A tellurium substitutional on selenium (site 1 of 2) in monoclinic Sc3SbSe2 in #15 (substituted fraction x = 1/12) was studied in r2SCAN meta-GGA, where its substitution energy equals 1.0 eV.
An antimony substitutional on tin (site 1 of 2) in trigonal ZrSnS3Se in #156 (substituted fraction x = 1/6) was studied in HSE06+D3(BJ) (remark: doubtful: it includes the strain energy of another functional's geometry), where its substitution energy equals 1.3 eV.
Within r2SCAN+SOC, a zirconium substitutional on yttrium in orthorhombic YNi5B2 in #71 (substituted fraction x = 1/4) is found to have a substitution energy of -0.1 eV.
A carbon substitutional on nitrogen (site 1 of 7) in monoclinic Zr3Ti3NbN7 in #8 (substituted fraction x = 1/21) was studied in DFT (PBEsol), where its substitution energy equals 1.7 eV.
A gallium substitutional on silicon in orthorhombic PtSi2 in #58 (substituted fraction x = 1/16) was studied in r2SCAN meta-GGA, where its substitution energy equals 0.2 eV.
Zr substituting for W in V6WGe in Pm-3 (1 in 4) was studied in PET-OMat-S (machine-learned potential), where its substitution energy equals 1.3 eV.
Within r2SCAN meta-GGA, a silver substitutional on nickel in hexagonal Hf2NiAsP in #194 (substituted fraction x = 1/6) (remark: doubtful) is found to have a substitution energy of 3.2 eV.
Within DFT (PBEsol), a bismuth substitutional on zinc in monoclinic ZnN6 in #5 (substituted fraction x = 1/6) is found to have a substitution energy of 2.4 eV.
Sn substituting for Si (4-fold site) in Ca2CuZn4Si3 in C222 (1 in 9) was studied in r2SCAN meta-GGA, where its substitution energy equals -0.1 eV.
Within PET-OMat-S (machine-learned potential), a copper substitutional on zinc (site 1 of 2) in trigonal CdZn2Se3 in #156 (substituted fraction x = 1/8) is found to have a substitution energy of 1.4 eV.
Within r2SCAN+D3(BJ), a bismuth substitutional on titanium in orthorhombic magnesium orthotitanate in #55 (substituted fraction x = 1/4) is found to have a substitution energy of 8.2 eV.
Within DFT (PBEsol), Ga substituting for Si (site 2 of 4) in HfTi4Mo3Si8 in Pmm2 (1 in 16) is found to have a substitution energy of 0.3 eV.
A gold substitutional on palladium (next to 6 Ag, 2 In and 3 Ni) in trigonal PdNiAgIn2 in #156 (substituted fraction x = 1/6) was studied in PET-OMat-S (machine-learned potential), where its substitution energy equals 0.2 eV.
Within PET-OMat-S (machine-learned potential), an aluminum substitutional on tin (next to 6 Ag and 6 Sn) in orthorhombic Au2Ag7Sn3 in #38 (substituted fraction x = 1/9) is found to have a substitution energy of -0.2 eV.
A scandium substitutional on yttrium in tetragonal yttrium disilicide (substituted fraction x = 1/10) was studied in DFT (PBEsol), where its substitution energy equals 0.6 eV.
Within PET-OMat-S (machine-learned potential), a molybdenum substitutional on iron in tetragonal ScFeAl5 in #123 (substituted fraction x = 1/4) is found to have a substitution energy of 1.7 eV.